Computed values

ScHfCuGa intermetallic (F-43m), (110) surface, 9.2 Å thick film by MACE-MPA-0 (machine-learned potential) → surface energy 1.4 J/m^2
Li3NbO4 (I4/mmm), (100) surface, 8.2 Å film by DFT (r2SCAN) → surface energy 0.5 J/m^2